Formula	Case	Functional	Remark	Core-level Pt 4f7/2 binding-energy shift (relative to Pt bonded to 8 C in gaseous Pt(MeCp)Me3, after adding the adsorbate-free surface's work function) [eV]
bare Cu(111)	Pt atom (in C8H13Pt; bonded to 7 C, and to 3 Cu of the surface) of the adsorbed product of the step Pt(MeCp)Me3 → Pt(MeCp)Me2* + Me*, coverage 1.14 per nm²	RPBE ΔSCF on r²SCAN+rVV10 geometries	not checked against measurements; the product may have lower forms; less sure for a transition metal in a compound	-1.62